* Ta₃Se₃S (Cm, No. 8): DFT (PBE) crystal density 10.04 g cm⁻³, average nearest-neighbor distance ⟨dNN⟩ 2.586 angstrom, unit-cell parameter a 14.02 angstrom, lattice constant b 3.316 angstrom, lattice constant c 6.286 angstrom, angle β between the conventional lattice vectors a and c 113.3 °
* SnWMoTiS₈ (P1̄, No. 2): r2SCAN meta-GGA crystal density 4.700 g cm⁻³, average nearest-neighbor distance ⟨dNN⟩ 2.427 angstrom, unit-cell parameter a 6.658 angstrom, lattice constant b 6.768 angstrom, lattice constant c 7.413 angstrom, average distance from Mo to its 6 nearest neighbors 2.424 angstrom